According to r²SCAN, PdTeO3 (P21/m, #11) (remark: doubtful: it includes the strain energy of another functional's geometry) has a formation energy from the elements of -0.81 eV/atom.
At the r2SCAN+D3(BJ) level, BeGePAs (Cc) shows a computed width of the largest electronic gap close to EF of 0.940 eV and a computed HOMO-LUMO energy gap ΔEHL of 0.940 eV.
At the WC level, Zr4Pd3PtGe4 (Pm) (remark: doubtful: it includes the strain energy of another functional's geometry) shows a formation energy from the elements of -0.98 eV/atom.
According to PBEsol, a substitutional Ga impurity at the Sc site (Ga(Sc)) (next to 3 As, 2 S and 1 Sb) in Sc6SbAs3S2 (P-1, #2) (substitution level 1/18) has a mean density of states in a window of roughly ±0.4 eV centred on EF of 0.328 states/eV per atom.
According to r²SCAN, a substitutional Ag impurity at the Pt site (Ag(Pt)) in Mg4Pt2PdAu (R-3m, #166) (substitution level 1/8) has a mean density of states in a window of roughly ±0.4 eV centred on EF of 0.313 states/eV per atom.
According to HSE06, a substitutional Sn impurity at the As site (Sn(As)) (site 1 of 3) in GaAlBAs3 (Cm, #8) (substitution level 1/18) has a computed width of the largest electronic gap close to EF of 0.661 eV and a computed HOMO-LUMO energy gap ΔEHL of 0.000 eV.
At the PBEsol level, a substitutional Ge impurity at the B site (Ge(B)) in Li2AlBS4 (I-4, #82) (substitution level 1/8) shows an energy of substitution of 1.47 eV.
At the SCAN+rVV10 level, a (100)-oriented surface of ZrPd2Au (I4/mmm, #139) (t_film = 4.0 Å) shows an electron work function of 4.74 eV.
At the HSE06 level, Zn6S2SeTe3 (Cm, #8) shows a formation energy from the elements of -0.72 eV/atom.
At the r2SCAN+SOC level, the (110) surface of Pt4Cu (I4/m) (8.6 Å film) shows a mean density of states in a window of roughly ±0.2 eV centred on EF of 1.297 states/eV per atom.
According to MS-B86bl, a (100)-oriented surface of Y3BiTe2 (C2/m, #12) (t_film = 12.3 Å) (remark: doubtful: it includes the strain energy of another functional's geometry) has a surface formation energy of 0.31 J/m².
At the HISS level, a neutral Ni-on-Pt antisite in Hf3Pt2NiAl3 (P31m) (27-atom cell) shows a mean density of states in a window of roughly ±0.4 eV centred on EF of 0.218 states/eV per atom.